DFT results

Bi<sub>2</sub>Sr<sub>5</sub>Te<sub>2</sub>S<sub>6</sub> (space group P-3m1, No. 164)
functional: r2SCAN+rVV10
phonon cut-off frequency ν<sub>max</sub>: 290 1/cm
highest zone-center longitudinal optical phonon frequency: 290 1/cm
arithmetic mean of the phonon frequencies: 142 1/cm
first-moment Debye temperature: 272 K
largest phonon band gap: 0 1/cm
vibrational energy at 0 K: 26.4 meV atom⁻¹

AlScLa<sub>2</sub>O<sub>6</sub> (space group P2<sub>1</sub>/c, No. 14)
functional: r²SCAN
phonon cut-off frequency ν<sub>max</sub>: 720 1/cm
arithmetic mean of the phonon frequencies: 343 1/cm
first-moment Debye temperature: 658 K
largest phonon band gap: 30 1/cm
vibrational energy at 0 K: 63.8 meV atom⁻¹
c<sub>v</sub> at 298 K: 0.436 J/(g K)